Co2ErIn (space group Pmma) was studied in r2SCAN (remark: 4f moments left out; the magnetic order is undecided), where its net magnetic moment μ equals 0.00 μ_B/atom.
Within r²SCAN+rVV10, Gd2Os (space group P-3m1) is found to have a net magnetic moment μ of 0.00 μ_B/atom.
CaNbO4 (space group P-1) was studied in HSEsol, where its net magnetic moment μ equals 0.00 μ_B/atom.
Within r2SCAN, Pd3Se4 (space group Cmcm) is found to have a net magnetic moment μ of 0.00 μ_B/atom.
Ni2P2Tm (space group I4/mmm) was studied in r2SCAN (remark: 4f moments left out), where its net magnetic moment μ equals 0.00 μ_B/atom.
Within HSE06, O15Pb5Ti3Zr2 (space group Cmm2) is found to have a net magnetic moment μ of 0.00 μ_B/atom.
Bi3InNb12O36 (space group Cm) was studied in r²SCANh, where its net magnetic moment μ equals 0.00 μ_B/atom.
Within r²SCAN+rVV10, MnNb2O6 (space group Pbcn) is found to have a net magnetic moment μ of 0.00 μ_B/atom.
Pb3Pd2Tl (space group Fmm2) was studied in r2SCAN, where its net magnetic moment μ equals 0.00 μ_B/atom.
GeMn2V (space group Fm-3m) was studied in r2SCAN, where its net magnetic moment μ equals 1.24 μ_B/atom.
Within r2SCAN, As2Zr (space group Pnma) is found to have a net magnetic moment μ of 0.00 μ_B/atom.
Within rev-vdW-DF2, 3R-MoSe2 (space group R3m) is found to have a net magnetic moment μ of 0.00 μ_B/atom.
Mg15N24SnTa8 (space group P1) was studied in r²SCANh, where its net magnetic moment μ equals 0.00 μ_B/atom.
Within r2SCAN, SrHo2Al2O7 (space group I4/mmm) (remark: 4f moments left out) is found to have a net magnetic moment μ of 0.00 μ_B/atom.
Within r²SCAN+D4, MoSe8W3 (space group P-6m2) is found to have a net magnetic moment μ of 0.00 μ_B/atom.
Ba4GaO (space group P2_1/m) was studied in r2SCAN (remark: the magnetic order is undecided), where its net magnetic moment μ equals 0.00 μ_B/atom.